1. CoPdP [P4/nmm, no. 129]: r2SCAN + Boltzmann transport with electron-phonon scattering (remark: this method missed its lab check) phonon-limited resistivity at 295 K (along a) 25.1 μΩ cm, phonon-limited resistivity at 295 K (along c) 21.4 μΩ cm, phonon-limited resistivity at 295 K (from the conductivity's mean over directions) 23.7 μΩ cm, electron mean free path at 295 K, as ρλ over the phonon-limited resistivity 13.7 nm
2. tetragonal (P42/nmc) ZrO2 with Mg on 3.12% of the cation sites and compensating vacancies on 1.56% of the O sites, clamped to the polar phase's (001) plane at -1% biaxial strain, in its own lowest orientation, one quasi-random Zr31MgO63 cell: r2SCAN+rVV10 (remark: not checked against measurements) mean optical permittivity 5.03
3. tetragonal (P42/nmc) HfO2 with N on 9.38% of the anion sites and compensating vacancies on 4.69% of the O sites, stress-free, Hf32O55N6 cell: HSE06 on r2SCAN+rVV10 geometries (remark: not checked against measurements) highest filled level relative to the polar Pca21 phase's (aligned at the anions) 0.11 eV, lowest empty level relative to the polar Pca21 phase's (aligned at the anions) 0.14 eV
4. second intermediate in the aqueous cleavage of the Si-O bond of Si(OH)2-O in the ring Si(OH)2O(SiH2O)3 (a cluster model of SiO2) by water, 3 further explicit waters, in pure water, associative path; at this point: adduct: B3LYP-D4/C-PCM Si-O distance (bond to the leaving group) 1.689 Å
5. β-Si3N4(0001) with 6.0 NH2 and 6.0 NH per nm², reaction N-SiCl3* + NH3 → N-SiCl2(NH2)* + HCl (co-reactant's ligand exchange; following N-H* + SiCl4 → N-SiCl3* + HCl; the grafted Si is bonded to one NH of the surface), 1.50 nm² cell: transition-state theory on ωB97M-V//r2SCAN+rVV10 (remark: r2SCAN+rVV10 missed its lab check on barriers; the products lie above the transition state) log10 of the rate constant of crossing the barrier in s⁻¹ (from the adsorbed state, 300 °C) 8.5
6. tantalum vacancy defect in the amorphous phase of Ta<sub>2</sub>N, avg. over sites: RPBE on r2SCAN geometries (remark: not checked against measurements; a learned potential made the glass; sites were chosen for an easy hop of the host's atom) barrier for a neighbouring Ta atom to hop in 0.67 eV
7. C(CHC)CCCHCH ring adsorbed on Ru(10-15): RPBE//rev-vdW-DF2 (remark: the same calculation in rev-vdW-DF2 missed its lab check) formation energy (against CH4(g) and H2(g)) 9.20 eV
8. monoclinic HfO2 [P21/c], Ba on Hf's site next to N on O's site, charge +3, at a 3-fold site of O, C1 symmetry, local vibrational mode: the highest of 2, mainly a stretch of O-N: RPBE at r2SCAN's lattice (remark: its lab check passed, but had no case like this) harmonic wavenumber 1355 cm-1
9. [Ga(NO<sub>3</sub>)<sub>2</sub>(H<sub>2</sub>O)<sub>4</sub>]⁺ in aqueous solution, octahedral, singlet, ligand bound by 2 O; ligand, in any protonation state: nitrate: ωB97M-V/SMD//B3LYP-D4 with no outer waters intrinsic atomic orbital charge on Ga 1.36 e, mean intrinsic atomic orbital charge per NO3 ligand -0.64 e, mean intrinsic atomic orbital charge per water ligand 0.23 e, intrinsic atomic orbital charge on the most positive H 0.456 e
10. aqueous cleavage of the Ga-O bond of Ga(OH)2(H2O)-OIn(OH)2(H2O) (a cluster model of an oxide of In, Ga, Zn or Sn, such as IGZO or ITO) by HF with H3O⁺, pathway with the new ligand coordinating to the metal first, 3 additional explicit waters, preformed etchant complex at 1 mol/L: PBE0-D3(BJ)/SMD//B3LYP-D4 (remark: this method missed its lab check; the change with temperature is unreliable; the metal has fewer neighbors than in many solids, so may react far more easily than its film; the metal may hold too few waters; ωB97M-V's barriers on metals are below measured ones; forms with a further bridge, which can be much lower, were left out) log10 of the Eyring rate per bond in s⁻¹ (80 °C, 1 mol/L of preassociated etchant) 5.7
11. monoclinic (P21/c) ZrO2 with Lu on 6.25% of the cation sites and Ta on 6.25% of the cation sites, stress-free, one quasi-random Zr28Lu2Ta2O64 cell: r2SCAN+rVV10 mean static permittivity (at fixed strain) 20.0, lowest principal static permittivity (at fixed strain) 16.2, middle principal static permittivity (at fixed strain) 21.1, highest principal static permittivity (at fixed strain) 22.7
12. gaseous Fe(CO)4(NCMe), name: (acetonitrile)tetracarbonyliron: ωB97X-D3(BJ) shortest Fe-C distance (center to ligand) 1.786 Å, longest Fe-C distance (center to ligand) 1.812 Å, Fe-N distance 1.960 Å, smallest C-Fe-C angle 91 degrees, largest C-Fe-C angle 120 degrees, smallest C-Fe-N angle 89 degrees
13. an isolated pair of neutral K and Sc atoms, lowest electronic state found, head-on collision, by centre-of-mass energy: scalar-relativistic ωB97M-V (remark: not checked against measurements) distance of closest approach (at 1 eV) 2.391 Å, distance of closest approach (at 3 eV) 1.997 Å, distance of closest approach (at 10 eV) 1.632 Å, distance of closest approach (at 30 eV) 1.312 Å, distance of closest approach (at 100 eV) 0.969 Å, distance of closest approach (at 300 eV) 0.722 Å
14. H + TiI4 → HI + TiI3 (abstraction, gas phase): transition-state theory with Eckart tunneling on ωB97M-V//ωB97X-D3(BJ) (remark: not checked against measurements) log10 of the rate constant in cm³ molecule⁻¹ s⁻¹ (100 °C, high-pressure limit) -10.9, log10 of the rate constant in cm³ molecule⁻¹ s⁻¹ (200 °C, high-pressure limit) -10.7, log10 of the rate constant in cm³ molecule⁻¹ s⁻¹ (300 °C, high-pressure limit) -10.5, log10 of the rate constant in cm³ molecule⁻¹ s⁻¹ (400 °C, high-pressure limit) -10.3
15. diamond cubic Si [Fd-3m, no. 227], germanium interstitial (Ge<sub>i</sub>), charge +1, spin 1/2, about C3v symmetry, nucleus: Si with 4 Si at 2.35 to 2.36 Å, 4.51 Å from the atom with the most spin, mean of 3 alike: DFT-HSE06 (remark: this charge is never the stable one; probably depends on the cell's size; the isotropic part lacks core polarization) isotropic ²⁹Si hyperfine coupling a -60.5 MHz, axial ²⁹Si hyperfine coupling b (A∥ = a + 2b) -1.47 MHz
16. wurtzite ZnO [P63mc], Al on Zn's site next to a vacancy of Zn, charge 0, spin 1/2, about C1 symmetry, nucleus: O with 4 Zn at 1.96 to 1.99 Å, 3.0 Å from the atom with the most spin: DFT-HSE06 net p spin on the atom (in its PAW sphere) 0.029 electrons